{"formula": "LiMgRhSn", "sg": "F-43m, No. 216", "xc": "r²SCAN", "density [g/cm³]": 6.49, "energy above competing phases [meV/atom]": -14, "cohesive energy [eV/atom]": 3.55, "states at Fermi level [per eV per atom]": 0.39}
{"formula": "CaLaRu4Si4", "sg": "P4/mmm", "xc": "r²SCAN", "mean energy of a set of vacancies [eV]": 2.89}
{"formula": "BaCe2O4", "sg": "Cmcm, No. 63", "case": "(001) surface", "xc": "r²SCAN", "work function [eV]": 2.37}
{"formula": "MgIn2Se4", "sg": "I-4", "xc": "r²SCAN+rVV10", "bulk modulus [GPa]": 33}
{"formula": "InSn4Bi", "sg": "C2/m, No. 12", "xc": "r²SCAN", "density [g/cm³]": 7.87, "energy above competing phases [meV/atom]": 219, "states at Fermi level [per eV per atom]": 0.52}
{"formula": "Ag2O", "sg": "Ibam, No. 72", "xc": "r²SCAN", "shear modulus [GPa]": 7, "Young's modulus [GPa]": 19}
{"formula": "KNiV3O9", "sg": "P-6c2", "xc": "PBEsol, with faces that a learned potential relaxed and DFT didn't", "formation energy of a 5 nm particle, from slabs that a learned potential relaxed and DFT didn't [eV per atom]": -2.070}
{"formula": "L10 PtHg", "case": "(100) surface", "xc": "r²SCAN", "work function [eV]": 4.41}
{"formula": "SrCa(O2)(OH)2", "sg": "P2/m", "case": "start: r²SCAN", "xc": "GW (G0W0@r²SCAN)", "theoretical band gap [eV]": 6.13}
{"formula": "AlNbN2", "sg": "P63/mmc, No. 194", "xc": "HSEsol", "volume [Å³ per atom]": 9.2}
{"formula": "Hf2ZrNbWC5", "sg": "R3m, No. 160", "xc": "r²SCAN", "formation energy [eV per atom]": -0.77}
{"formula": "Mn3MoN4", "sg": "Pmn21, No. 31", "xc": "HSE", "largest atomic moment [μB]": 3.96, "magnetisation [T]": 0.00, "lead of parallel spins over the best other order [meV per magnetic atom]": -180}
{"formula": "Bi5Mo2O11Cl5", "sg": "P-1, No. 2", "xc": "r²SCAN+D4", "shear modulus [GPa]": 30, "Young's modulus [GPa]": 74}
{"formula": "Mg3C4H4Cl6", "sg": "P-1, No. 2", "xc": "r²SCAN+rVV10", "density [g/cm³]": 2.22, "energy above competing phases [meV/atom]": 52, "cohesive energy [eV/atom]": 4.35}
{"formula": "BaSb2As", "sg": "C2, No. 5", "xc": "r²SCAN+rVV10", "density [g/cm³]": 5.87, "energy above competing phases [meV/atom]": 3, "cohesive energy [eV/atom]": 3.44, "states at Fermi level [per eV per atom]": 0.09}
{"formula": "calcite-type GaBO3", "sg": "R-3c", "xc": "HSE", "theoretical least direct gap [eV]": 6.24, "density [g/cm³]": 4.98, "energy above competing phases [meV/atom]": -8}
{"formula": "Co4N", "sg": "Pm-3m", "xc": "r²SCAN", "volume [Å³ per atom]": 10.2}
{"formula": "stannite Cu2BeSnS4", "xc": "DD-r²SCANH with spin-orbit coupling", "theoretical band gap [eV]": 1.05}
{"formula": "Sc3ReC4", "sg": "Immm, No. 71", "xc": "r²SCAN", "shear modulus [GPa]": 136, "Young's modulus [GPa]": 333}
{"formula": "K3Na3Be4Zn2P6", "sg": "C2/m, No. 12", "xc": "r²SCAN", "formation energy [eV per atom]": -0.57}
{"formula": "Mn3Ta7O20", "sg": "Cmmm", "xc": "r²SCAN", "bulk modulus [GPa]": 201}
{"formula": "SrCuO2", "sg": "Cmcm", "xc": "r²SCAN+U+rVV10", "magnetic moment [μB per atom]": 0.00}
{"formula": "Pt14ZnGe", "sg": "R3m, No. 160", "xc": "r²SCAN", "bulk modulus [GPa]": 252}
{"formula": "Zr3Re5Os", "sg": "R-3, No. 148", "xc": "r²SCAN", "formation energy [eV per atom]": -0.43}